Simulation summary

YTi₃B₈ (P6/mmm)
functional: PBEsol
elastic modulus C33: 410.4 GPa
elastic modulus C44: 234.0 GPa
ω_max(Γ) of the simulation cell: 919.9 cm⁻¹
energy relative to the composition-weighted average of YB₂ and TiB₂ in their P6/mmm forms: 85.47 meV atom⁻¹
Hill-averaged Poisson ratio: 0.128
speed of sound (longitudinal, polycrystalline): 10.66 km s⁻¹

Cu2CrO2 (P-3m1)
functional: PBEsol
remark: not the ground state
lowest q = 0 optical phonon frequency ν_opt (minus sign if imaginary): 76.43 cm⁻¹

TeS (P1)
functional: PBEsol
remark: without LO-TO splitting
ω_max(Γ): 387 cm⁻¹

CoNiCd₂ (P4/mmm)
functional: r2SCAN+rVV10
calculated band gap Eg: 0.00 eV

Co4Si (I4/m), -1.5% uniaxial strain along [001]
functional: MACE-MPA-0 (machine-learned potential)
lowest q = 0 optical phonon frequency ν_opt (minus sign if imaginary): 168.8 cm⁻¹

ordered Cd₀.₇₅Hg₀.₂₅Te (R3m), +0.75% axial strain in the [11̄00] direction
functional: PET-OMat-S (machine-learned potential)
mean atomic volume: 36.6 Å³ per atom

Al₃Ni₂ (Cmmm)
functional: SevenNet-l3i5 (machine-learned potential)
remark: without LO-TO splitting
ω_max(Γ): 399 cm⁻¹

ordered Mg₀.₅Hg₀.₅Te (P4̄m2), biaxially strained by +1% in the (001) plane
functional: vdW-DF-cx
E(ε) − E(0): 0.700 meV atom⁻¹
mean in-plane normal stress in the tension-positive convention: 0.326 GPa